{"compound": "PdK2As2Se6", "space_group": "P-3, no. 147", "method": "HSE06", "calculated lowest direct bandgap [eV]": 1.20, "calculated E_g^SOC [eV]": 0.82}
{"compound": "FeLi2GeO4", "space_group": "Pmn2_1, no. 31", "method": "HSE06", "calculated lowest direct bandgap [eV]": 2.77}
{"compound": "K2Mn2P2O7F2", "space_group": "Pbcn, no. 60", "method": "HSE06", "calculated lowest direct bandgap [eV]": 4.92}
{"compound": "FeCdF5", "space_group": "C2/c, no. 15", "method": "HSE06", "calculated lowest direct bandgap [eV]": 4.57}
{"compound": "Ta2Bi2SrO9", "space_group": "Cmc2_1, no. 36", "method": "HSE06", "calculated lowest direct bandgap [eV]": 3.63, "calculated E_g^SOC [eV]": 3.30, "calculated smallest same-k valence-to-conduction gap with SOC [eV]": 3.34, "measured": "band gap 3.94 eV (photoconductivity)"}
{"compound": "InCuNa2F8", "space_group": "P-1, no. 2", "method": "HSE06", "calculated lowest direct bandgap [eV]": 3.15, "calculated E_g^SOC [eV]": 3.08}
{"compound": "Cs5I4Cl", "space_group": "Immm, no. 71", "method": "r2SCAN+rVV10", "calculated lowest direct bandgap [eV]": 4.41, "calculated E_g^SOC [eV]": 4.12}
{"compound": "Fe4Ta2O9", "space_group": "Cc", "method": "HSE06", "calculated lowest direct bandgap [eV]": 3.05, "calculated E_g^SOC [eV]": 3.02}
{"compound": "IrLiRbCl6", "space_group": "P312, no. 149", "method": "HSE06", "calculated lowest direct bandgap [eV]": 1.27}
{"compound": "Ga2ScLiCl6", "space_group": "P2_1/c, no. 14", "method": "HSE06", "calculated lowest direct bandgap [eV]": 4.15, "calculated E_g^SOC [eV]": 4.00}
{"compound": "Rb2(AsF6)F2", "space_group": "C2/m", "method": "HSE06", "calculated lowest direct bandgap [eV]": 4.39}
{"compound": "glaserite-type Cr2NaK3O8", "method": "HSE06", "calculated lowest direct bandgap [eV]": 4.51, "calculated E_g^SOC [eV]": 4.49}
{"compound": "Ni2Cd2PbO6", "space_group": "C2/m, no. 12", "method": "HSE06", "calculated lowest direct bandgap [eV]": 1.58, "calculated E_g^SOC [eV]": 1.59}
{"compound": "Na3LaMn3O15As3", "space_group": "P6_3/m, no. 176", "method": "r2SCAN+U", "calculated lowest direct bandgap [eV]": 1.76}
{"compound": "C8H6Cd2I4N4", "space_group": "P2_1/c, no. 14", "method": "HSE06", "calculated lowest direct bandgap [eV]": 2.37, "calculated E_g^SOC [eV]": 2.15, "calculated smallest same-k valence-to-conduction gap with SOC [eV]": 2.17}
{"compound": "V2NbO6", "space_group": "P1, no. 1", "method": "HSE06", "calculated lowest direct bandgap [eV]": 2.44}
{"compound": "BaF3", "space_group": "R-3m, no. 166", "method": "HSE06", "calculated lowest direct bandgap [eV]": 2.99}
{"compound": "B2SO6", "space_group": "Ibam, no. 72", "method": "HSE06", "calculated lowest direct bandgap [eV]": 8.77, "calculated E_g^SOC [eV]": 8.77}
{"compound": "Rb4GeO4", "space_group": "P2_1/c, no. 14", "method": "HSE06", "calculated lowest direct bandgap [eV]": 4.30, "calculated E_g^SOC [eV]": 4.21}
{"compound": "Ba3Sn2O7", "space_group": "Cmmm", "method": "HSE06", "calculated lowest direct bandgap [eV]": 3.66, "calculated E_g^SOC [eV]": 3.52, "calculated smallest same-k valence-to-conduction gap with SOC [eV]": 3.65}
{"compound": "PaSrTl2Br8", "space_group": "P2/m, no. 10", "method": "HSE06", "calculated lowest direct bandgap [eV]": 3.27}
{"compound": "MnRbSeCl6", "space_group": "P1, no. 1", "method": "HSE06", "calculated lowest direct bandgap [eV]": 1.38}
{"compound": "Ag2Rb3CsAs2", "space_group": "Pm, no. 6", "method": "HSE06", "calculated lowest direct bandgap [eV]": 1.66, "calculated E_g^SOC [eV]": 1.66}
{"compound": "PaVO4F", "space_group": "C2/m", "method": "HSE06", "calculated lowest direct bandgap [eV]": 2.54, "calculated E_g^SOC [eV]": 2.44}